Calculated properties

## freestanding (112̄0)-oriented film of wurtzite GaN (P63mc, 10 cation layers thick), with 3 adsorbed H₂O per face in a 29 Å² surface unit cell
r2SCAN+rVV10 results
remark: not checked against measurements
diagonal component of the surface stress tensor along the 5.19 Å cell edge (tension positive): 0.40 N/m
surface stress perpendicular to the 5.19 Å cell edge (tensile positive): 0.27 N/m
absolute shear surface stress along the 5.19 Å lattice vector: 0.25 N/m